First-principles data

Within HSE06 ΔSCF on r2SCAN geometries, an In atom (neighbours O at 2.05, 2.12, 2.14 and 2.26 Å; H at 1.85 Å; nearest metal Zn at 3.09 Å; 1.85 Å from the defect) at an O vacancy holding one H (charge -1; as H on metal; the missing O was bonded to 2 In and 1 Ga; nearest metals Ga at 1.9 Å, In at 2.0 Å, In at 2.2 Å, Zn at 3.3 Å and Zn at 3.4 Å) in amorphous InGaZnO4 of low density (4.75 g/cm³) (remark: not checked against measurements; a learned potential made the glass; the structure isn't a minimum in HSE06; metals trap two of the electrons, and in HSE06 such forms are almost never as stable as charge +1; without the cell's charged background, about 0.2 eV higher per unit of positive charge) is found to have an In 3d core-level shift (CLS) from the mean In binding energy in the pristine film of 0.33 eV. the reaction Mo(N(CH3)2)4(g) + 2 BH3(g) → Mo(s) + 2 BH2N(CH3)2(g) + 2 CH2NH(g) + 2 CH4(g) was studied in CCSD(T) with measured sublimation enthalpies, where its reaction enthalpy at 298 K equals -4.73 eV. Within ωB97M-V//PBE0-D3(BJ), the gas-phase reaction Ni(dmap)2 → Ni(dmap) + dmap (dmap: 1-dimethylamino-2-propoxo) (remark: not checked against measurements; unsure, as CCSD(T) disagrees; a ground state's spin is unsure) is found to have an enthalpy of bond dissociation at 298 K of 438.6 kJ/mol, a reaction free energy at 298 K and 1 bar of 365 kJ/mol, a reaction free energy at 500 K and 1 bar of 314 kJ/mol and a reaction free energy at 700 K and 1 bar of 264 kJ/mol. Within PBE0-D3(BJ)//ωB97X-D3(BJ), the gas-phase dissociative electron attachment e⁻ + GeH3(tBu) → GeH3 + tBu⁻ (remark: not checked against measurements) is found to have an E_th (thermochemical, 0 K) of 3.03 eV. The reaction NH2* + aniline → NHPh* + NH3 on Si(100)-2×1 fully covered by H–Si–Si–NH₂ dimers with the same orientation along the row (1.18 nm² periodic slab, gas held at 10 Pa) was studied in transition-state theory on r2SCAN+rVV10 (remark: this method missed its lab check on sticking probabilities; with estimated vibrations), where its common logarithm of the net per-site reaction rate in s⁻¹ at 150 °C, competition from other reactions ignored equals -10.7, its common logarithm of the net per-site reaction rate in s⁻¹ at 250 °C, competition from other reactions ignored equals -8.9, its common logarithm of the net per-site reaction rate in s⁻¹ at 350 °C, competition from other reactions ignored equals -7.7 and its common logarithm of the net per-site reaction rate in s⁻¹ at 450 °C, competition from other reactions ignored equals -6.8. An O atom (bonded to 1 In, 1 Ga and 1 Zn; 2.75 Å from the defect) at interstitial H (charge -1; as H on metal; nearest metals In at 1.8 Å, Ga at 2.6 Å, Zn at 2.7 Å, Zn at 2.7 Å and In at 2.7 Å) in In-Ga-Zn oxide (amorphous, 2:1:1 metal atomic ratio) was studied in HSE06 on r2SCAN geometries (remark: such values missed their lab check; a learned potential made the glass; usually not the lowest form at this charge; includes a lasting rearrangement of the glass), where its ¹⁷O quadrupole coupling C_Q (eQV_zz/h) equals 5.96 MHz. Within ωB97M-V//ωB97X-D3(BJ), the gas-phase dissociation SnCl3(NCO)⁻ → SnCl3 + NCO⁻ (remark: not checked against measurements) is found to have a fragmentation energy at 0 K of 2.51 eV. Within rev-vdW-DF2//r2SCAN+rVV10, the reaction 1/2 H2(g) → H(surface) on clean Ru(0001) surface after uptake of 15.9 H atoms/nm² (in-plane supercell area: 0.76 nm2) (remark: r2SCAN+rVV10 missed its lab check) is found to have a mean energy change of the reaction on going from zero to this coverage of -0.55 eV and a coverage-averaged reaction energy, 11.9 nm⁻² → this coverage of -0.51 eV. pseudomorphic Ni on bare MgO(100) was studied in GGA-PBEsol (remark: the same calculation in r2SCAN+rVV10 missed its lab check on wetting), where its ΔE per atom for adding monolayer 1 from unstrained bulk metal (< 0 for wetting) equals 2.29 eV, its per-atom energy of added monolayer 2 with the unstrained bulk metal as zero equals -0.25 eV, its per-atom energy of added monolayer 3 with the unstrained bulk metal as zero equals 0.11 eV, its change in surface energy on adding the first monolayer, relative to the bulk metal equals 4.16 J/m² and its E_b per atom at 1 ML vs. free atoms (positive = bound) equals 3.17 eV. An In atom (bonded to 6 O; 3.40 Å from the defect) at an O vacancy (charge +2; the missing O was bonded to 3 In; nearest metals In at 2.1 Å, In at 2.6 Å, In at 3.4 Å, In at 3.5 Å and In at 3.5 Å) in amorphous In-Zn oxide (In:Zn = 2:1) was studied in r²SCAN (remark: not checked against measurements; a learned potential made the glass; without the cell's charged background, about 0.2 eV higher per unit of positive charge; with the core hole its sign may differ), where its In 1s binding energy shift in the initial-state approximation, relative to the In mean in the pristine film equals 0.00 eV and its initial-state contribution to the In 1s binding energy shift, referenced to the same atom with no defect present equals 0.31 eV. TaSi₂ (tantalum disilicide) (space group P6₂22) was studied in r²SCAN, where its cell parameter a equals 4.777 Å and its unit-cell edge length c equals 6.556 Å. In experiments on it, a = 4.773, c = 6.552 Å (CrSi2 type). Within DD-r2SCAN, Ru on C's site in C (space group Fd-3m) (net spin 0 μB at charge 0 and 1 μB at charge -1) (remark: from an extrapolated curve; such barriers missed their lab check, and real ones can be far lower) is found to have a classical barrier to electron trapping by the defect in charge state 0, from configuration-coordinate curves of 0.07 eV. an O vacancy near the interface of nitrided SiO2 on Si(001) (5.0 Å into the amorphous SiO2 from interface 1, total charge 0, reaction: Si-Si + H2 → Si-H + H-Si) was studied in HISS (remark: one path at one site in one model; not checked against measurements), where its relative energy of the initial state (zero: separated neutral site and H₂ gas molecule) equals 0.00 eV, its TS energy referenced to the separated reactants, neutral site and gas-phase H₂ equals 2.51 eV and its final-state energy relative to the isolated neutral site and gas-phase H₂ equals -0.01 eV. WF₆/SiHCl₃/H₂ thermal ALD of WSi₂ (dosed in that order) on Si-terminated t-WSi₂(112) (t = tetragonal) (doses: 10 Pa for 2 s then 100 Pa for 10 s then 100 Pa for 10 s, with 5 s purges) was studied in a mean-field microkinetic model on optB88-vdW//rev-vdW-DF2 (worse than guessing on published processes) (remark: this model missed its lab check; some by-products' volatility is assumed; saturation is unsure, as dense layers rebuild the surface; no growth of WSi2; that may be false, as this functional puts deposition too far uphill; not yet steady), where its net Si loading per cycle at T = 200 °C equals 0.00 atoms/nm² and its net W loading per cycle at T = 200 °C equals 0.0085 atoms/nm². gaseous SnMe3(CH2tBu) (name: trimethyl(neopentyl)tin) was studied in ωB97M-V without VV10//ωB97X-D3(BJ), where its permanent dipole moment (PDM) equals 0.26 D. Within HSE06, a pair made of substitutional N on the C site and an O interstitial defect in 4H-silicon carbide (ground-state configuration in each charge state) (remark: its two charges lie on unlike sites or axes; not checked against measurements) is found to have a (+1/-1) charge transition level above the VBM at -1.5% hydrostatic volume change of 1.892 eV, a (+1/-1) charge transition level above the VBM at +1.5% hydrostatic volume change of 1.886 eV, a thermodynamic transition level ε(+1/-1) relative to the valence band maximum under -2% biaxial strain in the (001) plane of 1.704 eV, a thermodynamic transition level ε(+1/-1) relative to the valence band maximum under +2% biaxial strain in the (001) plane of 1.875 eV, a (+1/-1) charge transition level above the VBM at -1% strain under uniaxial stress along [100], most favorable defect orientation of 1.872 eV and a (+1/-1) charge transition level above the VBM at +1% strain under uniaxial stress along [100], most favorable defect orientation of 1.904 eV. A pair made of substitutional In and a H interstitial defect in germanium-I (defect charge 0, Cs point symmetry, lattice constants taken from experiment) was studied in GGA-PBEsol (remark: the cell may be too small), where its H–Ge bond length at the defect (64-site supercell, single k-point) equals 1.601 Å. Within HSE06 on r2SCAN geometries, an O atom (bonded to 1 In and 2 Ga; 2.86 Å from the defect) at interstitial H (charge +1; as a hydroxyl; nearest metals Ga at 2.5 Å, In at 2.6 Å, In at 2.6 Å, In at 2.9 Å and In at 2.9 Å) in amorphous In-Ga mixed oxide with a molar In-to-Ga ratio of 1:2 (remark: such values missed their lab check; a learned potential made the glass; includes a lasting rearrangement of the glass) is found to have a ¹⁷O quadrupole coupling C_Q (eQV_zz/h) of 5.36 MHz. A C atom (bonded to 1 C at 1.64 Å and 3 Si at 1.90 to 1.93 Å; 2.6 Å from the defect's centre; 1.3 Å into the 4H-SiC from the interface at the Si face (0001) of 4H-SiC) at a regular C-C bond with added H (charge +1; 0.2 Å into the 4H-SiC from the interface at the Si face (0001) of 4H-SiC) in a stack of SiO₂/4H-SiC (polar faces, model 4) was studied in r2SCAN ΔSCF on HSE06 geometries (remark: atoms' shifts narrowly missed their lab check; one small model of the interface; the passivant doesn't stay bonded at the defect), where its ΔBE (C 1s, same atom, with defect minus without) equals 0.42 eV. Hf3Cu4Si4 (space group Immm) (r2SCAN structure, axes a < b < c) was studied in r2SCAN+SOC + Boltzmann transport with a constant mean free path (remark: the same calculation in r2SCAN missed its lab check), where its ordinary low-field Hall coefficient R_H for B ∥ a at 295 K (negative for electrons) equals -1.29 ×10⁻¹⁰ m³/C, its ordinary Hall coefficient R_0 at 295 K in a weak field parallel to b (negative for electron-like carriers) equals 3.00 ×10⁻¹⁰ m³/C, its ordinary weak-field Hall coefficient at 295 K with the field along the c axis (negative for electron-like carriers) equals 6.05 ×10⁻¹⁰ m³/C and its ordinary Hall effect (OHE) coefficient averaged over orientations at 295 K (weak field, negative for electrons) equals 2.59 ×10⁻¹⁰ m³/C. V_N defect in the interface region of Si₂N₂O on Si(001) (4.3 Å into the amorphous Si2N2O from interface 1, total charge +2, reaction: H in the N vacancy → the vacancy + H on a nearby anion) was studied in r²SCAN (remark: one path at one site in one model; only H's modes are counted; not checked against measurements), where its change in forward barrier height due to zero-point energy, for hydrogen equals -0.095 eV, its zero-point correction to the forward migration or reaction barrier for ²H equals -0.067 eV, its ΔZPE of the reverse barrier with hydrogen equals -0.158 eV, its ZPVE correction to the reverse reaction barrier with D equals -0.112 eV, its zero-point vibrational energy (ZPVE) correction to the energy of reaction, with H equals 0.063 eV and its change in reaction energy due to zero-point energy, deuterated equals 0.045 eV. Within r2SCAN+rVV10, rock salt GaN with Sc on 16.7% of the cation sites (stress-free, one quasi-random Ga40Sc8N48 cell) (remark: this method missed its lab check) is found to have a total energy relative to the wurtzite structure of 583.1 meV per formula unit. Within HSE06 ΔSCF on r2SCAN+rVV10 geometries, a surface Al atom (bonded to 3 O, and to Cl of the adsorbate; 0.3 Å above the adsorbate-free surface's top heavy atom) beside intact adsorbed SiMe3Cl on Al₂O₃(0001) (α phase, clean surface) (at a coverage of 0.73/nm²) (remark: its lab check passed, but had no case like this; its calibration, in a metal, may not carry over; at best metastable, as a reacted form is lower) is found to have an Al 2p3/2 binding energy (referenced to the vacuum level of the adsorbate-free surface, calibrated to one measured line) of 78.61 eV. NbNiAs (space group Pnma) (structure optimized with r2SCAN, axes chosen so that c > a > b) was studied in r2SCAN+SOC, where its ballistic conductance per unit area across the (001) plane equals 0.153 ×10¹⁵ S/m², its ballistic conductance per unit area across the (100) plane equals 0.145 ×10¹⁵ S/m², its ballistic conductance per unit area across the (010) plane equals 0.143 ×10¹⁵ S/m², its ballistic conductance per unit area across the (110) plane equals 0.146 ×10¹⁵ S/m², its ballistic conductance per unit area across the (101) plane equals 0.156 ×10¹⁵ S/m² and its ballistic conductance per unit area across the (011) plane equals 0.146 ×10¹⁵ S/m². Within r²SCAN, Au (gold) (space group Fm3̄m) (tensile loading in the [100] direction, uniaxial stress state) is found to have a stiffness of the softest long-wavelength acoustic mode at a tensile strain of 5% of 3.3 GPa and a stiffness of the softest long-wavelength acoustic mode at a tensile strain of 7.5% of -0.9 GPa. Within HSE06 on r2SCAN geometries, a Ga atom (neighbours O at 1.91, 1.91, 1.95, 1.98 and 2.04 Å; H at 1.91 Å; nearest metal Ga at 2.79 Å; 1.91 Å from the defect) at interstitial H (charge 0; as H on metal; nearest metals Zn at 1.7 Å, Ga at 1.9 Å, Ga at 2.6 Å, Zn at 2.8 Å and Ga at 3.4 Å) in amorphous Ga-Zn mixed oxide with a molar Ga-to-Zn ratio of 2:1 (remark: a learned potential made the glass; the structure isn't a minimum in HSE06; this form is never the stable one in HSE06) is found to have a s contribution to the local spin moment in the PAW sphere of -0.008 electrons, a p contribution to the atom's net spin in its projector augmented-wave (PAW) sphere of 0.001 electrons and a d-orbital spin population in the atom's PAW sphere of 0.019 electrons. Within PBE0-D3(BJ)//ωB97X-D3(BJ), the gas-phase dissociative electron attachment e⁻ + InMe(NCO) → In(NCO) + CH3⁻ (remark: not checked against measurements) is found to have an E_th (thermochemical, 0 K) of 0.74 eV. Within harmonic transition-state theory on RPBE//rev-vdW-DF2, the reaction IrH(PF3)4* → IrH(PF3)3* + PF3* on Si-terminated IrSi(011) (axes b < a < c) (remark: no saddle, as the path falls straight to the products; the reactant is unbound in this method, so this means little) is found to have a decadic logarithm of the forward rate coefficient in s⁻¹ at 200 °C of 6.0, a decadic logarithm of the forward rate coefficient in s⁻¹ at 300 °C of 7.2 and a decadic logarithm of the forward rate coefficient in s⁻¹ at 400 °C of 8.0. Within HSE06 on r2SCAN geometries, an O atom (neighbours Ga at 1.82 Å (which has 3 O), Zn at 1.88 Å (4 O), Zn at 1.93 Å (4 O); 3.35 Å from the defect) at an O vacancy (charge +1; the missing O was bonded to 2 Ga and 1 Zn; nearest metals Ga at 1.8 Å, Zn at 2.1 Å, Ga at 2.6 Å, Zn at 3.2 Å and Ga at 3.5 Å) in amorphous Ga-Zn mixed oxide with a molar Ga-to-Zn ratio of 1:1 (remark: not checked against measurements; a learned potential made the glass; this form is never the stable one in HSE06) is found to have a ¹⁷O isotropic hfcc of -49.4 MHz, a principal value of A(¹⁷O) with the smallest magnitude of -37.5 MHz, an intermediate-magnitude ¹⁷O A-tensor principal component of -38.3 MHz and a ¹⁷O hyperfine coupling A_zz (largest-magnitude principal value) of -72.4 MHz. Within HSE06, interstitial W inside the layer in free-standing monolayer WSe2 (2H) under 2% biaxial compression (remark: the same atoms are lower as another defect; such sites, shapes and spins missed their lab check) is found to have a μ_spin, net, at charge +2 of 0.0 μ_B, a μ_spin, net, at charge +1 of 1 μ_B, a μ_spin, net, at charge 0 of 0.0 μ_B, a μ_spin, net, at charge -1 of 1 μ_B and a μ_spin, net, at charge -2 of 0.0 μ_B. the gas-phase dissociation WEtCl5 → WCl5 + C2H5 was studied in ωB97M-V//ωB97X-D3(BJ) (remark: not checked against measurements), where its bond dissociation energy (BDE) at 0 K equals 0.79 eV. Within CCSD(T)//PBE0-D3(BJ), the gas-phase reaction BiH2(iBu) → BiH3 + Me2C=CH2 (remark: not checked against measurements; a lower saddle may have been missed) is found to have a Δ‡H at 298 K (one step) of 206.8 kJ/mol.